HSE06 hybrid DFT predicts that monoclinic Sn4AsBr5 (C2/m, No. 12) has a volume per atom of 35.2 Å³ per atom.